{"compound": "H-precovered 4H-SiC(0001) surface with bilayer steps, bare only where the reaction needs open sites", "system": "reaction H(g) + Cl* → HCl(g) (abstraction by a radical) at a surface C atom at a step's edge, neighbouring C site occupied by H, cell area 2.62 nm²", "method": "r2SCAN+rVV10", "remark": "this method missed its lab check on barriers", "surface reaction barrier from the adsorbed reactant, E_act [eV]": 0.04, "energy of the transition state above the separated reactants [eV]": -0.05, "activation energy of the reverse reaction starting from the adsorbed products [eV]": 1.56, "energetic span of the reaction path, desorption included (largest rise from any state to a later one) [eV]": 0.16}
{"compound": "otherwise adsorbate-free Si(001)-(2×1)", "system": "reaction Br* + H* → HBr(g) (recombinative desorption) at the two atoms of one dimer (Ge-Br and Ge-H), surface supercell of 2.36 nm²", "method": "rev-vdW-DF2//r2SCAN+rVV10", "remark": "r2SCAN+rVV10 missed its lab check on barriers; no saddle was found", "activation energy barrier (Ea) [eV]": 1.84}
{"compound": "Si(100)-(2×1) passivated with one Cl per dimer atom (two per dimer)", "system": "etch step (*Ge)SiCl3 + Cl(g) → *Ge• + SiCl4(g) (Cl• breaking the last Si-Ge back bond, from the Si side; once the site has reacted with 2 Cl2; Ge in place of two of the site's Si neighbours), cell area 1.18 nm²", "method": "r2SCAN+rVV10", "remark": "this method missed its lab check on barriers; includes the strain of a crowded layer; semilocal DFT tends to lower or remove radicals' barriers", "forward activation barrier starting from the adsorbed reactant [eV]": 0.40, "Ea,rev (from the adsorbed products) [eV]": 4.84}
{"compound": "OH-terminated a-WO3 (4.1 OH/nm²) as a model for tungsten native oxide", "system": "reaction MoO2(acac)2 → MoO2(acac)* + acac* (MoO2(acac)2 = bis(acetylacetonato)dioxomolybdenum), supercell area of 1.46 nm²", "method": "optB88-vdW//r2SCAN+rVV10", "remark": "r2SCAN+rVV10 missed its lab check on barriers; from a constrained structure, not a true saddle; one patch of a glass that a learned potential made", "ETS − EIS, with the adsorbed state as initial state (IS) [eV]": 1.69, "saddle-point energy relative to the isolated reactants [eV]": 0.01}